[DFT-r2SCAN] cubic Sc2O3, Pd at an interstitial site (Pd_i) (remark: the spin is unsure; a lower state may be missing): number of unpaired spins in charge state +4 = 0.0, number of unpaired spins in charge state +3 = 1, number of unpaired spins in charge state +2 = 2, number of unpaired spins in charge state +1 = 1, number of unpaired spins in charge state 0 = 0.0, local magnetic moment on the Pd atom in charge state +3, within its PAW sphere = 0.51 μB
[DFT-r2SCAN] HfZrO4 in Cmmm, Co on Hf's site: number of unpaired spins in charge state +2 = 3, number of unpaired spins in charge state +1 = 2, number of unpaired spins in charge state 0 = 1, number of unpaired spins in charge state -2 = 3, number of unpaired spins in charge state -3 = 2, local magnetic moment on the Co atom in charge state +2, within its PAW sphere = 1.31 μB
[DFT-r2SCAN] hexagonal La2O3, Cu-for-La substitution (Cu_La) (remark: the spin is unsure; a lower state may be missing): number of unpaired spins in charge state -4 = 0.0
[r²SCAN+rVV10] tetragonal ordered Mg0.5Zn0.5Se in P-4m2, W-for-Mg substitution (W_Mg), ordered phase of the alloy (remark: the spin is unsure): number of unpaired spins in charge state +3 = 1, number of unpaired spins in charge state +2 = 2
[DFT-r2SCAN] tetragonal ordered In0.5Al0.5P in P-4m2, Ta at an interstitial site (Ta_i) (remark: the spin is unsure; a lower state may be missing): number of unpaired spins in charge state +4 = 1, number of unpaired spins in charge state +2 = 3, number of unpaired spins in charge state +1 = 2, number of unpaired spins in charge state 0 = 1, number of unpaired spins in charge state -1 = 0.0, local magnetic moment on the Ta atom in charge state +4, within its PAW sphere = 0.37 μB
[DFT-r2SCAN] cubic ordered AlSb0.125As0.875 in F-43m, Ba-for-Al substitution (Ba_Al), ordered alloy, 16e Wyckoff site, 4-fold As coordination, average bond length 2.48 Å: number of unpaired spins in charge state 0 = 1, number of unpaired spins in charge state -1 = 0.0, local magnetic moment on the Ba atom in charge state 0, within its PAW sphere = 0.04 μB
[DFT-r2SCAN] cubic ordered In0.25Al0.75P in P-43m, Co-for-In substitution (Co_In), ordered phase of the alloy: number of unpaired spins in charge state +1 = 1, number of unpaired spins in charge state -1 = 3, local magnetic moment on the Co atom in charge state +1, within its PAW sphere = 1.06 μB, local magnetic moment on the Co atom in charge state -1, within its PAW sphere = 2.22 μB
[r²SCAN+rVV10] tetragonal ordered Ga0.5Al0.5Sb in P-4m2, W at an interstitial site (W_i), ordered phase of the alloy (remark: the spin is unsure; a lower state may be missing): number of unpaired spins in charge state +2 = 2, number of unpaired spins in charge state +1 = 1, number of unpaired spins in charge state 0 = 0.0, local magnetic moment on the W atom in charge state +2, within its PAW sphere = 1.32 μB, local magnetic moment on the W atom in charge state +1, within its PAW sphere = 0.64 μB
[r²SCAN+rVV10] cubic ordered Mg0.75Cd0.25Te in P-43m, Si-for-Cd substitution (Si_Cd), ordered phase of the alloy: number of unpaired spins in charge state +2 = 0.0, number of unpaired spins in charge state +1 = 1, number of unpaired spins in charge state 0 = 0.0, number of unpaired spins in charge state -1 = 1, local magnetic moment on the Si atom in charge state +1, within its PAW sphere = 0.17 μB, local magnetic moment on the Si atom in charge state -1, within its PAW sphere = 0.22 μB
[r²SCAN+rVV10] zincblende CdTe in F-43m, Pd at an interstitial site (Pd_i) (remark: the spin is unsure; a lower state may be missing): number of unpaired spins in charge state +1 = 1, number of unpaired spins in charge state 0 = 0.0, local magnetic moment on the Pd atom in charge state +1, within its PAW sphere = 0.26 μB
[DFT-r2SCAN] cubic ordered Mg0.25Zn0.75Se in P-43m, Cr-for-Mg substitution (Cr_Mg), ordered phase of the alloy: number of unpaired spins in charge state +2 = 2, number of unpaired spins in charge state +1 = 3, number of unpaired spins in charge state 0 = 4, number of unpaired spins in charge state -1 = 5, local magnetic moment on the Cr atom in charge state +2, within its PAW sphere = 2.39 μB, local magnetic moment on the Cr atom in charge state +1, within its PAW sphere = 2.88 μB
[DFT-r2SCAN] orthorhombic ordered Mg0.5Zn0.5O in Pmc2_1, Ir-for-Mg substitution (Ir_Mg), ordered phase of the alloy (remark: the spin is unsure): number of unpaired spins in charge state +3 = 0.0, number of unpaired spins in charge state +2 = 1, number of unpaired spins in charge state +1 = 2, number of unpaired spins in charge state 0 = 3, local magnetic moment on the Ir atom in charge state +2, within its PAW sphere = 0.61 μB, local magnetic moment on the Ir atom in charge state +1, within its PAW sphere = 1.33 μB